Computed values

Hf3TiO8 (P-43m), neutral Hf vacancy, 24-atom cell, from the pure elements by r2SCAN (remark: doubtful: it includes the strain energy of another functional's geometry) -> E_f 17.95 eV
In₇Bi (P-6m2), point defect V_In× (site 1 of 3), 24-atom cell, In-rich by PET-OMAD-S (machine-learned potential) -> E_f 0.33 eV
ordered Al₀.₅In₀.₅CuO₂ (P-3m1), point defect V_Cu×, 32-atom cell, from the pure elements by SevenNet-l3i5+D3(BJ) (machine-learned potential) -> E_f 0.96 eV
Zr₄CN₃ (P4/mmm), point defect V_Zr× (site 3 of 3), under +2.4% of biaxial strain in the (001) plane, 32-atom cell, from the pure elements by LDA (remark: doubtful) -> E_f 5.49 eV
diamond-cubic Ge (Fd-3m), point defect Geᵢ×, 32-atom cell, from the pure elements by MACE-MPA-0 (machine-learned potential) -> E_f 2.74 eV
ordered Ga₀.₅Al₀.₅P (P-4m2), point defect Gaᵢ×, 32-atom cell, from the pure elements by PBEsol -> E_f 3.32 eV
chalcopyrite AgGaS₂, point defect V_Ga×, 32-atom cell, from the pure elements by SevenNet-0 (machine-learned potential) -> E_f 3.54 eV
6H-SiC (P63mc), neutral O interstitial, 48-atom cell, C-rich by LDA (remark: doubtful: it includes the strain energy of another functional's geometry) -> E_f 0.34 eV
MgHgZnTe3 (P3m1), neutral Mg-on-Zn antisite, 24-atom cell, from the pure elements by LDA (remark: doubtful: it includes the strain energy of another functional's geometry) -> E_f -1.08 eV
GaAl4P5 (Imm2), neutral P-on-Al antisite (site 2 of 2), 30-atom cell, from the pure elements by LDA (remark: doubtful: it includes the strain energy of another functional's geometry) -> E_f 2.96 eV
ordered ZnSe₀.₅Te₀.₅ (R3m), point defect Zn_Se×, 28-atom cell, from the pure elements by PBEsol -> E_f 4.14 eV
ordered MoS₀.₅SeTe₀.₅ (P3m1), point defect Te_Se× (site 1 of 2), 24-atom cell, from the pure elements by rev-vdW-DF2 -> E_f 0.71 eV
Rh (Fm-3m), point defect Oᵢ×, 27-atom cell, from the pure elements by PBEsol (remark: doubtful: it includes the strain energy of another functional's geometry) -> E_f 0.84 eV
ordered SnMoS₃.₅Se₀.₅ (Pm), point defect V_Sn× (next to 6 S), 24-atom cell, from the pure elements by PET-OMAD-S (machine-learned potential) (remark: doubtful: it includes the strain energy of another functional's geometry) -> E_f 1.39 eV
Li2Fe3VO8 (P63mc), neutral V-on-Fe antisite, 28-atom cell, from the pure elements by PBEsol (remark: doubtful) -> E_f -3.32 eV
Pt (Fm-3m), neutral O interstitial, 27-atom cell, from the pure elements by LDA (remark: doubtful: it includes the strain energy of another functional's geometry) -> E_f 1.14 eV
NbWCN (Pmm2), point defect C_N×, 32-atom cell, from the pure elements by PBEsol -> E_f 1.36 eV
ordered Si₀.₂₅Ge₀.₇₅O₂ (C2), point defect V_O× (site 4 of 4), 24-atom cell, from the pure elements by PBEsol -> E_f 3.99 eV
Li₂RhPtGa₄ (R-3m), point defect Cᵢ×, 32-atom cell, from the pure elements by r²SCAN+rVV10 (remark: doubtful) -> E_f 3.23 eV
ordered Zr₀.₅Ti₀.₅S₂ (P-3m1), point defect V_Zr×, under +1% of biaxial strain in the (0001) plane, 24-atom cell, from the pure elements by rev-vdW-DF2 (remark: doubtful: it includes the strain energy of another functional's geometry) -> E_f 8.75 eV
ZnSnAsP (Cc), point defect V_P×, 32-atom cell, from the pure elements by r2SCAN -> E_f 1.87 eV
AuCu3-type LuPd₃, point defect V_Pd×, 32-atom cell, Lu-rich by MACE-MPA-0 (machine-learned potential) -> E_f 0.44 eV
HfSnGe₂O₈ (I-4), point defect V_O× (2-fold site), 24-atom cell, from the pure elements by PBE -> E_f 3.65 eV
Hf₂Zr₂C₃ (R3m), point defect V_C× (site 3 of 3), 28-atom cell, from the pure elements by PBEsol -> E_f 1.83 eV
ordered KBr₀.₅Cl₀.₅ (P4/mmm), point defect V_Br×, 32-atom cell, from the pure elements by PBEsol -> E_f 4.21 eV
ordered Hf₀.₅Zr₀.₅S₀.₅Se₁.₅ (P3m1), point defect Zr_Se× (site 2 of 3), 24-atom cell, from the pure elements by LDA (remark: doubtful: it includes the strain energy of another functional's geometry) -> E_f 2.65 eV
CdO (Fm-3m), neutral O vacancy, 32-atom cell, Cd-rich by PBE (remark: doubtful) -> E_f 0.53 eV
cristobalite-type BAsO₄, point defect V_B×, 30-atom cell, from the pure elements by PBE (remark: doubtful: it includes the strain energy of another functional's geometry) -> E_f 10.54 eV
ordered ZnS₀.₅Se₀.₅ (P3m1), point defect V_Zn× (next to 1 S and 3 Se), 36-atom cell, from the pure elements by PBE+D3(BJ) (remark: doubtful: it includes the strain energy of another functional's geometry) -> E_f 2.81 eV
Mo4S4Se3Te (P3m1), neutral Mo vacancy (site 3 of 4), 36-atom cell, from the pure elements by PBE+D3(BJ) -> E_f 5.70 eV
Si₂CGe (P3m1), point defect V_Si× (site 1 of 4), 32-atom cell, from the pure elements by optB88-vdW (remark: doubtful: it includes the strain energy of another functional's geometry) -> E_f -0.26 eV
Al4P3As (Amm2), neutral Al-on-As antisite, under -1% of biaxial strain in the (001) plane, 32-atom cell, from the pure elements by PBE -> E_f 3.65 eV